Simulation summary

crystal & case & theory & minimum Ag-Ru distance [Å] & Bader charge on the silver solute [e] & segregation-induced normal expansion of the grain boundary, relative to the undecorated boundary [Å] \\
\hline
Ag guest atoms at the symmetric (11$\bar{2}$1)[1$\bar{1}$00] tilt boundary of hcp Ru & substitutional (Ru replaced), solute loading 4.77 atoms per nm² & r2SCAN & 2.62 & -0.13 & 0.11 \\